## TaGdSi in P4/nmm, Mössbauer signal from 155Gd nuclei
r²SCAN results
isomer shift against a source in SmPd3 (Gd): 0.41 mm/s
quadrupole coupling (Gd): -3.54 mm/s
field gradient Vzz (Gd): -8.04 ×10²¹ V/m²
field gradient's asymmetry (Gd): 0.00